Calculated properties

compound & system & functional & remark & result \\
\hline
reaction OH* → H* + O* on Co/Si-terminated CoSi(100) precovered with 15.4 Si per nm² & lateral cell area: 1.17 nm² & harmonic transition-state theory on RPBE//rev-vdW-DF2 & the surface itself rearranges; the barrier may be too high, as the path starts above the reactants' lowest state & log10 of the forward rate constant in s⁻¹ at 200 °C -1.9; log10 of the forward rate constant in s⁻¹ at 300 °C 0.5; log10 of the forward rate constant in s⁻¹ at 400 °C 2.3 \\
CCCHCCF2* → CCCHCCF* + F* on the Al-terminated θ-CuAl2(001) surface & - & harmonic transition-state theory on RPBE//rev-vdW-DF2 & - & log10 of the forward rate constant in s⁻¹ at 200 °C 9.6; log10 of the forward rate constant in s⁻¹ at 300 °C 10.1; log10 of the forward rate constant in s⁻¹ at 400 °C 10.5; common logarithm of the rate constant of the back reaction in s⁻¹ per site, at 300 °C and unit coverages -10.4 \\
conversion of surface-bound AlH3Cl and WO2Cl into surface-bound WHO2Cl and AlH2Cl on W(110) & - & harmonic transition-state theory on r2SCAN+rVV10//rev-vdW-DF2 & the same calculation in rev-vdW-DF2 missed its lab check on barriers & log10(kf/s⁻¹) at 200 °C, per site at unit coverages 5.9; log10(kf/s⁻¹) at 300 °C, per site at unit coverages 7.0; log10(kf/s⁻¹) at 400 °C, per site at unit coverages 7.8; common logarithm of the rate constant of the back reaction in s⁻¹ per site, at 300 °C and unit coverages 10.1 \\
reaction NH* + O* → OH* + N* on Si-terminated MnP-type RhSi(011) (axes b < a < c) & - & harmonic transition-state theory on optB88-vdW//rev-vdW-DF2 & the same calculation in rev-vdW-DF2 missed its lab check on barriers; a lower minimum lies just before the saddle & log10(kf/s⁻¹) at 200 °C, per site at unit coverages 13.0; log10(kf/s⁻¹) at 300 °C, per site at unit coverages 13.1; log10(kf/s⁻¹) at 400 °C, per site at unit coverages 13.1 \\
CH3CHC(O)CHCHCHCH(a) → CH3CHC(O)CHCHCHC(a) + H(a) on the Rh(111) facet & - & harmonic transition-state theory on RPBE//rev-vdW-DF2 & - & log10 of the forward rate constant in s⁻¹ at 200 °C 9.8; log10 of the forward rate constant in s⁻¹ at 300 °C 10.4; log10 of the forward rate constant in s⁻¹ at 400 °C 10.9; common logarithm of the rate constant of the back reaction in s⁻¹ per site, at 300 °C and unit coverages 8.6 \\
elementary step Al(CH3)Cl2* → Al(CH3)Cl* + Cl* at the Al/Sc-terminated (111) surface of Al3Sc & - & harmonic transition-state theory on optB88-vdW//rev-vdW-DF2 & the same calculation in rev-vdW-DF2 missed its lab check on barriers & log10 of the forward rate constant in s⁻¹ at 200 °C 11.8; log10 of the forward rate constant in s⁻¹ at 300 °C 11.9; log10 of the forward rate constant in s⁻¹ at 400 °C 11.9; common logarithm of the rate constant of the back reaction in s⁻¹ per site, at 300 °C and unit coverages 10.0; log10 of the reactive uptake coefficient per gas-surface collision at T = 300 °C 0.0 \\
reaction MoCpN* → MoN* + (Cp)* on Mo(111) & - & harmonic transition-state theory on RPBE//rev-vdW-DF2 & DFT didn't follow the whole path & log10 of the forward rate constant in s⁻¹ at 200 °C 1.6; log10 of the forward rate constant in s⁻¹ at 300 °C 3.6; log10 of the forward rate constant in s⁻¹ at 400 °C 5.0; common logarithm of the rate constant of the back reaction in s⁻¹ per site, at 300 °C and unit coverages 7.8 \\
the reaction C2H5* → C2H4* + H* on Al/Co-terminated CoAl(110) & - & harmonic transition-state theory on r2SCAN+rVV10//rev-vdW-DF2 & the same calculation in rev-vdW-DF2 missed its lab check on barriers; the slab's lower magnetic state isn't used & log10 of the forward rate constant in s⁻¹ at 200 °C 11.6; log10 of the forward rate constant in s⁻¹ at 300 °C 11.7; log10 of the forward rate constant in s⁻¹ at 400 °C 11.8; common logarithm of the rate constant of the back reaction in s⁻¹ per site, at 300 °C and unit coverages 4.2 \\
CH2C* dissociation into CH2* and C* on the Al-terminated RuAl(100) surface & - & harmonic transition-state theory on r2SCAN+rVV10//rev-vdW-DF2 & the same calculation in rev-vdW-DF2 missed its lab check on barriers & log10 of the forward rate constant in s⁻¹ at 200 °C -6.9; log10 of the forward rate constant in s⁻¹ at 300 °C -3.4; log10 of the forward rate constant in s⁻¹ at 400 °C -1.0; common logarithm of the rate constant of the back reaction in s⁻¹ per site, at 300 °C and unit coverages 3.2 \\
H abstraction from HCOOH* by Me-amd* yielding HCOO* and HMe-amd* on the (10-15) surface of ruthenium & HMe-amd: N,N'-dimethylacetamidine, Me-amd: N,N'-dimethylacetamidinate & harmonic transition-state theory on RPBE//rev-vdW-DF2 & - & log10(kf/s⁻¹) at 200 °C, per site at unit coverages 8.4; log10(kf/s⁻¹) at 300 °C, per site at unit coverages 9.3; log10(kf/s⁻¹) at 400 °C, per site at unit coverages 9.8; common logarithm of the rate constant of the back reaction in s⁻¹ per site, at 300 °C and unit coverages 4.5 \\
SiHN(CH3)2* -> SiN(CH3)2* + H* on IrSi(011) with Si termination, in the b < a < c setting & - & harmonic transition-state theory on rev-vdW-DF2 & this method missed its lab check on barriers; the saddle has no imaginary mode on a rigid slab & log10 of the forward rate constant in s⁻¹ at 200 °C 3.4; log10 of the forward rate constant in s⁻¹ at 300 °C 5.3; log10 of the forward rate constant in s⁻¹ at 400 °C 6.6; common logarithm of the rate constant of the back reaction in s⁻¹ per site, at 300 °C and unit coverages 8.1 \\
MoBr4* + SiH3* → MoBr3* + SiH3Br* step on the (112) surface of tetragonal MoSi2 with Si termination & - & harmonic transition-state theory on r2SCAN+rVV10//rev-vdW-DF2 & the same calculation in rev-vdW-DF2 missed its lab check on barriers; only an estimate, as no saddle converged & log10(kf/s⁻¹) at 200 °C, per site at unit coverages 7.8; log10(kf/s⁻¹) at 300 °C, per site at unit coverages 8.4; log10(kf/s⁻¹) at 400 °C, per site at unit coverages 8.8; common logarithm of the rate constant of the back reaction in s⁻¹ per site, at 300 °C and unit coverages 2.2 \\
elementary step CH2C(N)NH* → CH2C(N)N* + H* at the Ni/Si-terminated (111) surface of NiSi & - & harmonic transition-state theory on RPBE//rev-vdW-DF2 & the surface itself rearranges & log10 of the forward rate constant in s⁻¹ at 200 °C -1.1; log10 of the forward rate constant in s⁻¹ at 300 °C 1.4; log10 of the forward rate constant in s⁻¹ at 400 °C 3.1; common logarithm of the rate constant of the back reaction in s⁻¹ per site, at 300 °C and unit coverages 2.5 \\
CH2N_ads → HCN_ads + H_ads on silicon-terminated Mo3Si(110) & - & harmonic transition-state theory on RPBE//rev-vdW-DF2 & - & log10 of the forward rate constant in s⁻¹ at 200 °C 1.6; log10 of the forward rate constant in s⁻¹ at 300 °C 3.7; log10 of the forward rate constant in s⁻¹ at 400 °C 5.1; common logarithm of the rate constant of the back reaction in s⁻¹ per site, at 300 °C and unit coverages 10.1 \\
surface reaction Al(CH3O)(CH3)2_ads → Al(CH3O)(CH3)_ads + CH3_ads on Al3Ta(110), Al termination & - & harmonic transition-state theory on RPBE//rev-vdW-DF2 & only an estimate, as no saddle converged & log10 of the forward rate constant in s⁻¹ at 200 °C 12.2; log10 of the forward rate constant in s⁻¹ at 300 °C 12.4; log10 of the forward rate constant in s⁻¹ at 400 °C 12.5; common logarithm of the rate constant of the back reaction in s⁻¹ per site, at 300 °C and unit coverages 11.4; log10 of the reactive uptake coefficient per gas-surface collision at T = 300 °C 0.0 \\
the reaction Al(CH3CH(CH2)CH3)* → Al* + CH3CH(CH2)CH3* on Al/Ni-terminated NiAl(110) & - & harmonic transition-state theory on rev-vdW-DF2 & this method missed its lab check on barriers; the saddle has no imaginary mode on a rigid slab & log10 of the forward rate constant in s⁻¹ at 200 °C -3.2; log10 of the forward rate constant in s⁻¹ at 300 °C -0.5; log10 of the forward rate constant in s⁻¹ at 400 °C 1.3; common logarithm of the rate constant of the back reaction in s⁻¹ per site, at 300 °C and unit coverages 10.1 \\